With DFT (r2SCAN), we obtain for an O atom (bonded to 3 In and 1 Ga at 1.98 to 2.25 Å) in amorphous InGaZnO4 (cooled at 270 K/ps) (defect-free, quenched sample 5) (remark: such values missed their lab check; a learned potential made the glass; the sign means little, as η is near 1) a ¹⁷O quadrupole coupling C_Q (eQV_zz/h) of 1.06 MHz and an electric-field-gradient (EFG) asymmetry η of 0.97.